amorphous InGaZnO4 (cooled at 3 K/ps), O atom (of those within 4 Å) whose 1s level changes most at an O vacancy (charge +2) | LAK ΔSCF on r2SCAN geometries (remark: not checked against measurements; a learned potential made the glass; without the cell's charged background, about 0.2 eV higher per unit of positive charge; some sites aren't minima in HSE06; some sites include a lasting rearrangement of the glass) | mean O 1s core-level binding-energy shift over 28 sites (relative to the O mean in the defect-free film) 0.37 eV | Eb(O 1s, lowest of 28 sites) − Eb(O 1s, defect-free film mean) -0.37 eV | maximum ΔEB(O 1s) over 28 sites, referenced to the mean for O in the defect-free film 1.09 eV | average O 1s binding energy of the 3 sites bonded to 2 In and 2 Ga minus the average for O in the defect-free film 0.48 eV | O 1s ⟨ΔEb⟩ over the 3 sites with bonds to 2 In, 1 Ga and 1 Zn (zero at the mean O binding energy of the film without defects) 0.31 eV | O 1s ⟨ΔEb⟩ over the 3 sites with bonds to 1 In, 2 Ga and 1 Zn (zero at the mean O binding energy of the film without defects) 0.75 eV
SiO2 on Si(111), O atom (bonded to 2 Si at 1.64 Å with an angle of 122°; 2.6 Å from the defect's centre; 2.6 Å into the amorphous SiO2 from the interface) at an O vacancy (charge 0; 2.2 Å into the amorphous SiO2 from the interface) in a stack | r2SCAN ΔSCF on HSE06 geometries (remark: atoms' shifts narrowly missed their lab check; one small model of the interface) | O 1s BE shift (reference: mean peak position inside the amorphous SiO2, defect absent) -0.65 eV
bixbyite (Ia-3) In2O3 with a hydroxylated (111) face carrying bridging OH at an areal density of 3.4 nm⁻², O atom (in ClMoO2; bonded to Mo, and to In of the surface; one of 2 alike) of the adsorbed product of the step O-H* + MoO2Cl2 → O-MoO2Cl* + HCl, adsorbed at a surface density of 0.56 × 10¹⁴ per cm² | r2SCAN ΔSCF on r2SCAN+rVV10 geometries (remark: not checked against measurements; the product may have lower forms; less sure, as electrons probably drifted into a level that the hole pulls down) | O 1s CLS vs. Mo-bonded O in gas-phase MoO2Cl2 -2.51 eV | final-state component ΔE_final of the O 1s shift from O bonded to Mo in MoO2Cl2 gas -1.36 eV
amorphous In-Ga-Zn oxide (In:Ga:Zn = 10:1:1), O atom (neighbours Ga at 2.05 Å (which has 6 O), In at 2.13 Å (6 O), In at 2.15 Å (5 O), In at 2.19 Å (6 O)), defect-free, quenched sample 3 | HSE06 ΔSCF on r2SCAN geometries (remark: not checked against measurements; a learned potential made the glass) | O 1s XPS binding energy shift vs. the mean over O atoms in the defect-free film 0.39 eV